Computed values

formula	case	method	remark	thermodynamic transition level ε(-1/-2) relative to the valence band maximum of amorphous Si$_{3}$N$_{4}$ [eV]	thermodynamic transition level ε(-2/-3) relative to the valence band maximum of amorphous Si$_{3}$N$_{4}$ [eV]
near-interface Si dangling bond (three N neighbours) with an extra S, SiO$_{2}$ on Si$_{3}$N$_{4}$	depth in a-Si$_{3}$N$_{4}$ = 6.8 Å, relative to interface 1	TASK	one site in one model; a metastable level in HSE06; a lower structure may be missing; the passivant also bonds to other atoms; the same calculation in HSE06 missed its lab check	2.88	2.06